Computed values

| Formula | Symmetry | Method | Theoretical smallest direct gap [eV] |
|---|---|---|---|
| SnPtS4 | Imma | r²SCAN0 | 2.847 |
| scandium(III) telluride | P-3m1 | LDA | 0.980 |